DFT results

cubic BaZrO3 in Pm-3m, -2% biaxial strain in the (110) plane by r2SCAN => lowest optical phonon at the zone centre (negative if imaginary) 94.15 cm⁻¹, mean electronic relative permittivity 4.492, long-wavelength refractive index (mean over directions) 2.119 [measured: unstrained BaZrO3 (Pm-3m): electronic permittivity 4]
Ta2Ni3 in P4/nmm by SevenNet-l3i5 (machine-learned potential) => lowest optical phonon at the zone centre (negative if imaginary) 53.57 cm⁻¹
TiAlO3 in R3m by PBEsol => lowest optical phonon at the zone centre (negative if imaginary) -138.5 cm⁻¹, onset of strong absorption (10 per μm) 0.269 eV, reflectance at 589 nm 13.12 %, refractive index at 589 nm 2.027, extinction coefficient at 589 nm 0.413, refractive index at 193 nm 1.824
MgAu2SiS4 in I-42m by N12 => lowest optical phonon at the zone centre (negative if imaginary) -43.88 cm⁻¹
TlKS in Pnma by PBEsol => lowest optical phonon at the zone centre (negative if imaginary) 19.41 cm⁻¹
FeCoIn in P6_3/mmc by MACE-MPA-0 (machine-learned potential) => lowest optical phonon at the zone centre (negative if imaginary) -105.3 cm⁻¹
carbon disulphide in P4_2/mnm, at 1 GPa by LDA => lowest optical phonon at the zone centre (negative if imaginary) 75.50 cm⁻¹
Ti5Co6Cu in Immm by MACE-MPA-0 (machine-learned potential) => lowest optical phonon at the zone centre (negative if imaginary) 109.8 cm⁻¹
KSbTe2 in R3m by PET-OMat-S (machine-learned potential) => lowest optical phonon at the zone centre (negative if imaginary) 63.64 cm⁻¹
AgSnSb in P3m1 by PBEsol => lowest optical phonon at the zone centre (negative if imaginary) 89.69 cm⁻¹
SmMnGe in P4/nmm by PET-OMat-S (machine-learned potential) => lowest optical phonon at the zone centre (negative if imaginary) 89.52 cm⁻¹
TiNi2B4 in Immm by MACE-MPA-0 (machine-learned potential) => lowest optical phonon at the zone centre (negative if imaginary) 156.0 cm⁻¹
Cd2HgS2Se in Imm2 by PBEsol => lowest optical phonon at the zone centre (negative if imaginary) 28.91 cm⁻¹
WAg2Co in Cmcm by MACE-MPA-0 (machine-learned potential) => lowest optical phonon at the zone centre (negative if imaginary) -77.30 cm⁻¹
HfPd4Ga3 in R-3m by PBEsol => lowest optical phonon at the zone centre (negative if imaginary) 48.03 cm⁻¹, reflectance at 589 nm 52.48 %, refractive index at 589 nm 2.808, extinction coefficient at 589 nm 3.022, refractive index at 193 nm 1.967, extinction coefficient at 193 nm 2.187
Pb3SSe2 in P-3m1, (0001) in-plane biaxial strain of -0.75% by PET-MAD-S 1.6 (machine-learned potential) => lowest optical phonon at the zone centre (negative if imaginary) 40.45 cm⁻¹
Co3PdNi4 in Cm by EAM (force field) => lowest optical phonon at the zone centre (negative if imaginary) 78.13 cm⁻¹
Cs2SnH5F in I4mm by SevenNet-0 (machine-learned potential) => lowest optical phonon at the zone centre (negative if imaginary) 52.86 cm⁻¹
Ru2CoNiSi4 in Cmmm by SevenNet-0 (machine-learned potential) => lowest optical phonon at the zone centre (negative if imaginary) -42.66 cm⁻¹
TiCoP in F-43m by PET-OMat-S (machine-learned potential) => lowest optical phonon at the zone centre (negative if imaginary) 302.9 cm⁻¹
PtPdAgGa in P4mm by PBEsol => lowest optical phonon at the zone centre (negative if imaginary) 82.79 cm⁻¹
Fe2BC in P-6m2 by SevenNet-l3i5 (machine-learned potential) => lowest optical phonon at the zone centre (negative if imaginary) 86.92 cm⁻¹
Nb2VSiGe5 in C2 by PBEsol => lowest optical phonon at the zone centre (negative if imaginary) 106.0 cm⁻¹
Li4Cu3 in I4/mmm by r2SCAN => lowest optical phonon at the zone centre (negative if imaginary) 29.30 cm⁻¹